Simulation summary

## Ga3BAs4 [No. 115]
GFN1-xTB (tight binding) results
softest optical mode frequency at q = 0 (negative if unstable): 44.83 1/cm